First-principles data

| compound | space group | system | method | remark | result |
|---|---|---|---|---|---|
| Ba-Pt-Ag-Sn compound Ba<sub>2</sub>Pt<sub>3</sub>AgSn<sub>4</sub> | P-4m2, tetragonal | Cd on the Sn site (site 1 of 3), substituted fraction x = 1/16 | r²SCAN | - | a 4.774 Å; c-axis length 10.82 Å; mean dopant-site bond length (CN = 4) 2.811 Å; ΔV/V (per-atom volumes) -0.013 % |
| Ta4ZnC2P | P-6m2 | B substituting for C, 1 in 8 | r²SCAN | - | substitutional energy -0.1 eV |
| L12 FePd<sub>3</sub> | - | Ni on the Fe site, Ni doping level: 25% | r²SCAN | - | average DOS within approximately ±0.4 eV of the Fermi level 0.816 states/eV per atom; spin polarisation near the Fermi level -50.56 %; total magnetization of the cell 15.25 μ_B; largest atomic spin magnetic moment 3.566 μ_B |
| YZnPS | - | neutral P-on-S antisite defect in a sheet, cell size N<sub>atoms</sub> = 32 | PBEsol | doubtful | electron work function 6.4 eV |